Pt5B2 (#15); r²SCAN, from the Fermi surface; mean plasma frequency: 5.03 eV
Sc2Rh3In (#164); r²SCAN, from the Fermi surface; mean plasma frequency: 2.14 eV
ScCuAl (#38); r²SCAN, from the Fermi surface; mean plasma frequency: 2.80 eV
MnCo7 (Im-3m); r²SCAN, from the Fermi surface; mean plasma frequency: 7.48 eV
Fe3Ni4Ga (I4/mmm); r²SCAN, from the Fermi surface; mean plasma frequency: 5.99 eV
W5Mo4 (I4/mmm); r²SCAN, from the Fermi surface; mean plasma frequency: 7.32 eV
YSc3Ni4 (#11); r²SCAN, from the Fermi surface; mean plasma frequency: 3.08 eV
Fe3Al8 (#15); r²SCAN, from the Fermi surface; mean plasma frequency: 1.45 eV
Ti3PdAl4 (#123); r²SCAN, from the Fermi surface; mean plasma frequency: 3.93 eV
PaFeAl (P-62m); r²SCAN, from the Fermi surface; mean plasma frequency: 2.56 eV
SrCu2Zn3 (#63); r²SCAN, from the Fermi surface; mean plasma frequency: 4.52 eV
LaNi2Al3 (Cmcm); r²SCAN, from the Fermi surface; mean plasma frequency: 3.22 eV